* WRb2Br5Cl (Fmm2): r2SCAN+U+rVV10 electron mass (along a) 0.97 m_e, electron mass (along c) 1.0 m_e
* SrCu$_{4}$Si (Cmmm, No. 65): r²SCAN interband ε2 (0.5 eV) 48, interband ε2 (0.75 eV) 43, interband ε2 (1 eV) 28, interband ε2 (1.25 eV) 18, interband ε2 (1.5 eV) 12, interband ε2 (2 eV) 9.4